According to r²SCAN with HSE06's shift, amorphous (HfO2)0.684(La2O3)0.263(Al2O3)0.053 (remark: a learned potential made the glass) has a calculated Tauc gap energy ET of 5.455 eV and a n(633 nm) of 2.035.